crystal	case	method	shortest nonbonded distance from adsorbate C to surface Cl [Å]	largest change in C-O bond length on adsorption [Å]
CO adsorbed on α-cristobalite SiO2(101) with 4.9 Cl per nm²	coverage 0.61 per nm², intact	r2SCAN+rVV10	3.37	0.000